Calculated properties

## bare TiN(100), surface Ti atom (bonded to 5 N, and to F of the adsorbate; 0.1 Å below the adsorbate-free surface's top heavy atom; one of 4 alike) beside intact adsorbed TaF5, coverage 0.86 per nm²
r²SCAN ΔSCF on r²SCAN+rVV10 geometries results
remark: its lab check passed, but had no case like this
XPS chemical shift of Ti 2p3/2 from the substrate component: 0.11 eV
initial-state component of the Ti 2p3/2 binding energy shift with respect to the substrate line: 0.20 eV
Ti 2p3/2 final-state shift vs. the substrate line: -0.09 eV